First-principles data

Crystal  Symmetry  System  Method  Remark  Result
Nb5SiB2  I4/mcm  -  DFT-r2SCAN  -  field gradient Vzz (Si) 1.24 ×10²¹ V/m²; field gradient's asymmetry (Si) 0.00; field gradient Vzz (B) 0.58 ×10²¹ V/m²; field gradient's asymmetry (B) 0.28; quadrupole coupling size (B) 0.566 MHz; highest NQR line (B) 0.287 MHz
C₂₀H₁₈Fe₃N₄O₁₈  P-1, no. 2  -  r²SCAN+rVV10  -  bulk modulus 45 GPa
Ir₃La₃Si  C2/m, no. 12  -  DFT-r2SCAN  -  mean Bader charge (La) 1.43 e; mean Bader charge (Ir) -1.73 e; mean Bader charge (Si) 0.89 e
AuBa₆PdRh₂  R3, no. 146  -  DFT-r2SCAN  -  volume 38.9 Å³/atom
C₃H₇O₅P  P2₁/c, no. 14  -  r²SCAN+rVV10  -  electron density of states mass 11 m_e; effective density of conduction states at 300 K 8.6e+20 per cm³; distance to the next conduction band 0.00 eV; hole mass 9.6 m_e; hole density of states mass 5.2 m_e; effective density of valence states at 300 K 3e+20 per cm³
BO₃Sb  P-1, no. 2  -  r²SCAN+rVV10  -  electron mass (at 22° from the normal to the bc plane) 0.82 m_e; electron mass (at 17° from [11−1]) 1.1 m_e; electron mass (at 4° from [101]) 2.9 m_e
In₃Mg₃Y₂  Pmmm, no. 47  -  DFT-r2SCAN  -  states at the Fermi level per eV per atom of its element (Y 4d) 0.87; states at the Fermi level per eV per atom of its element (In 5s) 0.018; states at the Fermi level per eV per atom of its element (In 5p) 0.35
C₆H₉Cl₃O  P2₁/c, no. 14  -  r²SCAN+rVV10  -  electron density of states mass 13 m_e; effective density of conduction states at 300 K 1.1e+21 per cm³; distance to the next conduction band 0.00 eV; hole density of states mass 24 m_e; effective density of valence states at 300 K 2.9e+21 per cm³; distance to the next valence band 0.00 eV
CoTi₄Zn  P4/mmm, no. 123  -  DFT-r2SCAN  -  mean interband ε2 from 800 to 2500 nm 36
Nd₃O₁₂Sb₅  I-43m, no. 217  -  DFT-r2SCAN  -  bulk over shear modulus 1.51; longitudinal sound speed 4.45 km/s; transverse sound speed 2.64 km/s; mean sound speed 2.92 km/s; Debye temperature 339 K; minimum lattice thermal conductivity 0.82 W/(m K)
AmI₂·2H₂O  C2/c, no. 15  -  DFT-r2SCAN  -  calculated least direct gap 1.23 eV; calculated band gap with spin-orbit coupling 0.62 eV
manganese(III) iodide  C2/m, no. 12  -  DFT-HSE06  -  calculated gap of one spin 3.26 eV
BiInSn₂  Pmmn, no. 59  -  DFT-HSE06  -  calculated band gap 0.00 eV
Cs2MoBr2Cl4  I4/mmm  -  r²SCAN+U+rVV10 shifted to the HSE06 gap  -  calculated onset above band gap 1.38 eV; onset of direct absorption at 10 per μm 2.92 eV; direct absorption at 589 nm 0.073 per μm; efficiency of an ideal solar cell 0.5 μm thick by direct absorption 5.4 %
PdSnY₂  Amm2, no. 38  -  DFT-r2SCAN  -  states at Fermi level with spin-orbit coupling 0.48 per eV per atom
HfMnRu₂  P4/mmm, no. 123  -  DFT-r2SCAN  -  volume 15.2 Å³/atom
F₆InMgMo  P-31c, no. 163  -  r²SCAN+U  -  site moments (Mo) 1.76 μB
F₆FeRb₃  Fm-3m, no. 225  -  r²SCAN+U  -  mean Bader basin volume (Rb) 26.7 Å³; mean Bader basin volume (Fe) 7.1 Å³; mean Bader basin volume (F) 16.8 Å³
Ag₂Se₃Sn  Imm2, no. 44  -  r²SCAN+rVV10  -  sunlight absorbed by an opaque piece 73 %; daylight through a 10 nm film 60 %; width of hyperbolic range 0.00 eV; mean interband ε2 from 800 to 2500 nm 4.7
BiCrGeO6  P42nm  -  r²SCAN+U  -  mean spins with what they induce (Cr) 3 μB
In₃Sc₅  P6₃/mcm, no. 193  -  DFT-r2SCAN  -  net magnetic moment 0.00 μB/atom
CdPdSm  P-62m, no. 189  -  DFT-r2SCAN  -  formation energy -0.73 eV/atom
K₄Np₃O₁₂Y  C2/m, no. 12  -  r²SCAN+U  -  calculated band gap with spin-orbit coupling 1.22 eV
ZnIn2CrO6  P1  -  r²SCAN+U  -  bulk over shear modulus 2.42; longitudinal sound speed 5.97 km/s; transverse sound speed 3.08 km/s; mean sound speed 3.45 km/s; Debye temperature 458 K; minimum lattice thermal conductivity 1.3 W/(m K)
Ba₃GeO  Pnma, no. 62  -  r²SCAN+rVV10  -  formation energy -1.56 eV/atom
CeK₂N₆O₁₈  P2₁/c, no. 14  -  DFT-r2SCAN  -  bulk modulus 21 GPa
Br₆LaSnTl  P-31c, no. 163  -  r²SCAN shifted to the HSE06 gap with spin–orbit coupling  -  refractive index at 589 nm (across c) 2.11; refractive index at 589 nm (along c) 2.05
Au₂NbPd₉  P4/mmm, no. 123  -  DFT-r2SCAN  -  volume 15.5 Å³/atom
La4CuMn3O12  P-1  -  r²SCAN+U  metallic, and in good metals electrons carry most of the heat  bulk over shear modulus 2.58; longitudinal sound speed 6.06 km/s; transverse sound speed 3.06 km/s; mean sound speed 3.43 km/s; Debye temperature 448 K; minimum lattice thermal conductivity 1.3 W/(m K)
VNiRuIr  Pmmm  99Ru Mössbauer spectrum  DFT-r2SCAN  -  isomer shift against Ru metal (Ru) 0.00 mm/s; quadrupole coupling (Ru) 0.41 mm/s; field gradient Vzz (Ru) 5.24 ×10²¹ V/m²; field gradient's asymmetry (Ru) 0.37
InMnS₃Y  Cmcm, no. 63  -  r²SCAN shifted to the HSE06 gap  -  refractive index at 589 nm (along a) 2.86; refractive index at 589 nm (along b) 2.75; refractive index at 589 nm (along c) 2.81
olivine FeMgO₄Si  -  -  r²SCAN+U shifted to the HSE06 gap  -  refractive index at 589 nm (along a) 1.74; refractive index at 589 nm (along b) 1.77; refractive index at 589 nm (along c) 1.78